First-principles data

We ran vdW-DF3-opt1 on CrB-type YGe (Cmcm) and found that its DOS near EF (about ±0.2 eV) is 0.499 states/eV per atom and its mean carrier speed at the Fermi energy is 4.673 10⁵ m/s.